r²SCAN gives monoclinic Ag1 B1 O2 (Cc, No. 9) a softest optical mode frequency at q = 0 (negative if unstable) of 51.58 1/cm, an average ε∞ of 3.293 and a n∞ (orientational average) of 1.815.
PBEsol gives hexagonal B1 P1 Ta2 (P6₃/mmc, No. 194) a softest optical mode frequency at q = 0 (negative if unstable) of 102.2 1/cm, a phonon resistivity ρph perpendicular to c at T = 300 K of 21.74 uOhm cm, a phonon-limited resistivity along the c axis at 300 K of 13.59 uOhm cm, an EPC constant λ of 0.198 and an electron mean free path at 300 K of 15.49 nm.
PBEsol gives trigonal C8 Mo2 Ti3 Zr3 (P3m1, No. 156) a softest optical mode frequency at q = 0 (negative if unstable) of 37.50 1/cm.
HSE06 predicts that WO3 (P-421m) (-1.5% biaxial strain in the (001) plane) has a softest optical mode frequency at q = 0 (negative if unstable) of -83.21 1/cm.
PBEsol predicts that tetragonal Ag2 Li1 S4 Sb1 (I4̄, No. 82) (-1% uniaxial strain along [110]) has a softest optical mode frequency at q = 0 (negative if unstable) of 27.13 1/cm.
r²SCAN predicts that trigonal Al2 O6 W1 (P3̄1m, No. 162) (at 10 GPa) has a softest optical mode frequency at q = 0 (negative if unstable) of 276.6 1/cm, a κl,avg (300 K) of 34.22 W m-1 K-1 and a lattice thermal conductivity κL along c at 300 K of 38.06 W m-1 K-1.
r²SCAN predicts that monoclinic Ni3 Sn4 (C2/m, No. 12) (+2.4% shear strain between [010] and [100]) has a softest optical mode frequency at q = 0 (negative if unstable) of 96.68 1/cm.
rVV10 gives cinnabar-type HgSe (P3₂21, No. 154) (+1.5% biaxial strain in the (11-20) plane) a softest optical mode frequency at q = 0 (negative if unstable) of 27.83 1/cm.